Simulation summary

crystal & space group & functional & wire-grid extinction ratio at 248 nm [dB] & wire-grid transmittance at 248 nm [%] \\
\hline
Ni$_{2}$O$_{6}$PdPt & R3 & Meep, on r²SCAN+U with the gap of HSE06 & 44.0 & 42 \\
Fe-Al compound Fe$_{5}$Al$_{3}$ & #229 & Meep, on r²SCAN & 23.0 & 44 \\
copper palladium oxide (Cu$_{2}$Pd$_{3}$O$_{8}$) & #12 & Meep, on r²SCAN+U with the gap of HSE06 & 32.6 & 45 \\
barium gallium oxide (Ba$_{3}$GaO$_{5}$) & #140 & Meep, on r²SCAN & 0.4 & 99 \\
Y3C & Immm & Meep, on r²SCAN & 12.9 & 40 \\
hafnium carbide (Hf$_{3}$C) & #71 & Meep, on r²SCAN & 29.9 & 44 \\
rhenium ruthenium osmium boride (ReRuOsB$_{6}$) & #164 & Meep, on r²SCAN & 39.4 & 42 \\
lanthanum nickel selenide (La$_{3}$NiSe$_{4}$) & #122 & Meep, on r²SCAN & 47.5 & 41 \\